First-principles data

compound & symmetry & system & theory & remark & formation energy [eV] \\
\hline
Mg2SnSiN4 & P21 & neutral N vacancy (site 1 of 4), 32-atom cell, from the pure elements & LDA & doubtful: it includes the strain energy of another functional's geometry & 2.8 \\
Ga7P3As2Sb2 & Cm & neutral F at an interstitial site, 42-atom cell, from the pure elements & optPBE-vdW & doubtful: it includes the strain energy of another functional's geometry & -2.3 \\
lead tin telluride (PbSn2Te3) & Immm & neutral Te vacancy (site 1 of 2), 30-atom cell, from the pure elements & AM05 & doubtful: it includes the strain energy of another functional's geometry & 2.0 \\
titanium gallium carbide (Ti3GaC) & Cmmm & neutral Ga vacancy, 30-atom cell, from the pure elements & MACE-MPA-0 (machine-learned potential) & - & 3.2 \\